At the r2SCAN+rVV10 level, a free-standing (001) slab of polar orthorhombic (Pca21) HfO$_{2}$ with 6 cation layers (polarization along c, 1×2 surface cell, positive and negative polar surfaces bearing 2 OH⁻ and 2 H⁺ respectively, Lu-doped (2 on Hf sites, with 1 O vacancy, per 52 Å² cell), dopants in the surface cation layer on the negative side) (remark: this method missed its lab check; includes a rearrangement of a face with the dopants in the middle) shows a segregation energy from the film's middle (negative if favorable) of -0.206 eV per Lu.
At the r2SCAN+rVV10 level, a free-standing (0001) film of 6 cation layers cut from hexagonal (P-3m1) La2O3 (indexed on a 3.9 × 3.9 × 6.1 Å cell, 2×2 cell, bare, doped with 1 Lu for La per 53 Å² cell, dopants in the second cation layer) (remark: this method missed its lab check) shows a segregation energy from the film's middle (negative if favorable) of -0.165 eV per Lu.
At the one-shot HSE06 on r2SCAN+rVV10 orbitals and geometries level, a free-standing ($\bar{1}$11) slab of monoclinic (P21/c) ZrO$_{2}$ with 6 cation layers (clean film with 2 Lu on the Zr sublattice and 1 O vacancy per cell (A = 44 Å²), Lu in the cation layer nearest the vacuum) (remark: the same calculation in r2SCAN+rVV10 missed its lab check) shows a segregation energy from the film's middle (negative if favorable) of -0.735 eV per Lu.